Calculated properties

According to DFT-LDA, ScN (space group Fm-3m) (on the lattice of InN) has a G<sub>VRH</sub> of 118.6 GPa, an E<sub>Hill</sub> of 269.4 GPa, an elastic stiffness coefficient c<sub>11</sub> of 228.0 GPa, an elastic stiffness coefficient c<sub>12</sub> of 70.99 GPa, an elastic stiffness coefficient c<sub>44</sub> of 156.3 GPa and a polycrystalline Poisson's ratio ν (Hill average) of 0.136.
At the PET-OMat-S (machine-learned potential) level, intermetallic Ni<sub>3</sub>Ag<sub>3</sub>Sn<sub>2</sub> (space group #25) shows a G<sub>VRH</sub> of 24.87 GPa, an E<sub>Hill</sub> of 69.03 GPa, a polycrystalline Poisson's ratio ν (Hill average) of 0.388, a polycrystalline longitudinal elastic wave velocity v<sub>l</sub> of 3.781 km s⁻¹, an aggregate shear-wave velocity V<sub>S</sub> of 1.618 km s⁻¹ and an elastic-constant Debye temperature T<sub>D</sub> of 215.6 K.